Computed values

HSE predicts that AlInTe3 (R32) (remark: doubtful: it includes the strain energy of another functional's geometry) has an energy of formation of -0.37 eV per atom. SCAN gives MgCd3Se4 (P-43m) (remark: doubtful: it includes the strain energy of another functional's geometry) an energy of formation of -0.88 eV per atom. RPA@r2SCAN gives SeTi2 (P63/mmc) an energy of formation of -0.82 eV per atom. GGA-PBEsol gives Ti3AlN (P4/mbm) an energy of formation of -1.05 eV per atom.